Within PBEsol (partly with r2SCAN force constants) + T-matrix and Boltzmann transport, platinum at an interstitial site in InP (indium phosphide) (neutral, 1e20 defects/cm³) (remark: the same calculation in r2SCAN missed its lab check; from a small supercell, whose images affect the defect strongly; rough, as an atom is too loosely held to be harmonic) is found to have a κ_L at 200 K of 13.9 W/m-K, a κ_L at 400 K of 9.13 W/m-K and a κ_L at 600 K of 6.89 W/m-K.

the first transition state in the aqueous cleavage of the Si-Sb bond of Si(OH)3-SbH2 (a cluster model of antimony-doped silicon) by F⁻ (3 further explicit waters, etchant at 1 mol/L, associative path; at this point: Si-F forms) was studied in B3LYP-D4/C-PCM, where its silicon–antimony separation along the bond to the leaving group equals 2.596 angstrom, its absolute value of the imaginary frequency equals 133 cm⁻¹, its length of the forming Si–F bond equals 2.185 angstrom and its angle θ between the incipient bond and the bond to the leaving group (LG) equals 79 degrees.

Within r2SCAN+rVV10, acetylacetone (enol) adsorbed on GaAs(100)-(2×2), ending in As-S pairs (coverage 0.78 per nm², intact) is found to have a minimum nonbonded O(ads)···As(surf) distance of 2.93 angstrom.

a-In-Mg-Zn-O (In:Mg:Zn = 3:1:2) containing an H_i defect was studied in DD-PBE0 (remark: a learned potential made the glass; not checked against measurements; some of its traps are shallow in r2SCAN, and may ionise in a larger cell), where its std. dev. of the charge-state transition level ε(+1/-1) over sites equals 0.28 eV and its standard deviation among sites of the charge-state transition level (+1/-1), after any energetically downhill hop in either charge state equals 0.29 eV.